Al3YSrO7 (Cmm2) was studied in r2SCAN meta-GGA, where its bandgap pressure coefficient α_P equals 31.6 meV/GPa, its calculated volume deformation potential of the band gap a_V equals -3.73 eV, its calculated dE_g^dir/d ln V equals -3.67 eV and its bulk modulus (K) equals 118 GPa.